alpha-LiSiON | r²SCAN | net moment 0.00 μB/atom
antiperovskite Mn3ZnN in Pm-3m, (100) surface | RPBE (remark: on the MnZn side of (100), next to Mn) | energy of H2's fragments side by side in RPBE 0.01 eV
Cr3S4-type tricobalt tetraselenide(20-1) | r²SCAN | surface energy 0.41 J/m2
BeB2C2 in Pmmn | G0W0@r2SCAN | calculated band gap by G0W0 1.34 eV
La3YO6 in R-3, Ca on La's site | the study of a defect (r2SCAN, against HSE06's band edges, with one trapped carrier's self-interaction removed) | dopant's formation energy in mid-gap 0.01 eV
RbTaB<sub>2</sub>O<sub>6</sub> in Pmn2<sub>1</sub>, No. 31 | HSE06 | calculated least direct gap 5.46 eV
silver scandium hafnium nitride (AgSc<sub>7</sub>Hf<sub>16</sub>N<sub>16</sub>) in Fmmm, No. 69 | PBEsol | energy of formation -1.48 eV/atom
magnesium titanium oxide (Mg<sub>2</sub>Ti<sub>3</sub>O<sub>8</sub>) in P6<sub>3</sub>mc, No. 186, molybdenum incorporated on the titanium sublattice | the study of a defect (r2SCAN, against HSE06's band edges) | defect's formation energy in mid-gap, under the growth that favours it -0.93 eV
barium copper scandium oxide (Ba<sub>4</sub>Cu<sub>2</sub>Sc<sub>2</sub>O<sub>9</sub>) in Pmmm, No. 47 | r²SCAN | density 5.59 g/cm³ | energy above competing phases 22 meV/atom | cohesive energy 5.60 eV/atom | states at Fermi level 0.28 per eV per atom
AgCuCdSiS<sub>4</sub> in Pc, No. 7 | r²SCAN | calculated band gap 1.65 eV
Y2Si2O7 in P21/m, (012) surface | r2SCAN+rVV10 | surface energy 1.39 J/m2
InPF<sub>6</sub> in R-3m, No. 166 | r²SCAN | energy of formation -2.63 eV/atom
intermetallic MgPd<sub>2</sub>In<sub>3</sub> in Cmcm, No. 63 | r²SCAN | density 7.76 g/cm³ | energy above competing phases 18 meV/atom | cohesive energy 3.36 eV/atom | states at Fermi level 0.22 per eV per atom
yttrium indium sulfide (YInS<sub>3</sub>) in P2<sub>1</sub>2<sub>1</sub>2<sub>1</sub>, No. 19 | HSEsol | calculated band gap 2.77 eV
intermetallic Hf<sub>2</sub>PdAl<sub>3</sub>(10-10) in P6<sub>3</sub>/mmc, No. 194 | r²SCAN | work function 3.89 eV
intermetallic Ti<sub>2</sub>AuAl in P4/mmm, No. 123 | r²SCAN | shear modulus 62 GPa | Young's modulus 163 GPa
CuVP2Se6 in P1 | HSE06 | calculated band gap 1.40 eV
rubidium lanthanum fluoride (RbLaF<sub>4</sub>) in Pnma, No. 62 | r²SCAN | energy of formation -4.01 eV/atom
LaIr3Ge2 in P6/mmm | r2SCAN+rVV10 | calculated band gap 0.00 eV
BaCu2Se2 in I4/mmm, neutral Cu vacancy | r²SCAN | change of the net moment by a vacancy 0.00 μB
divanadium phosphide in Pnma, No. 62 | r2SCAN+rVV10 | shear modulus 118 GPa | Young's modulus 301 GPa
erbium tungsten nitride (ErWN<sub>2</sub>) in Pnma, No. 62 | r²SCAN | energy of formation -1.32 eV/atom
dysprosium manganese phosphide (Dy<sub>2</sub>Mn<sub>12</sub>P<sub>7</sub>) in P-6, No. 174, (10-10)-oriented surface | r²SCAN (remark: on the Mn2P side of (10−10), next to Mn) | barrier to splitting adsorbed NH3 in r2SCAN 0.70 eV | energy of NH3's fragments side by side in r2SCAN -2.23 eV | transition-state energy for splitting NH3 in r2SCAN -0.347 eV
Sr<sub>3</sub>SbAs in P2<sub>1</sub>/c, No. 14 | HSE06 | calculated least direct gap 1.13 eV | calculated band gap with spin-orbit coupling 1.10 eV